Task: estimate the r²SCAN result for Hf3AuN in Pm-3m ((110) plane strained biaxially by -1%).
Answer: crystal density 14.86 g/cc, average nearest-neighbor distance 2.359 Å, shortest center-to-vertex distance in the N coordination polyhedron 2.171 Å, largest N–ligand distance in the first coordination shell 2.192 Å and relative change in the (110) interplanar spacing 0.898 %

Q: What does PBEsol give for Fe5CoNi6 in Immm?
A: The E_f is -0.05 eV per atom.